First-principles data

Formula & System & Functional & Remark & Eigenvalue of A(²⁹Si) closest to zero [MHz] & Intermediate-magnitude principal value of the ²⁹Si hyperfine tensor [MHz] & ²⁹Si HF tensor principal value A_ii (largest in magnitude) [MHz] \\
\hline
elemental silicon-I & indium–oxygen complex (In_Si–O_i), charge 0, spin 1/2, about Cs symmetry, nucleus: Si with 4 Si at 2.35 to 2.37 Å, 3.73 Å from the atom with the most spin, mean of 2 alike & HSE06 & the isotropic part lacks core polarization & -14.4 & -14.9 & -27.5 \\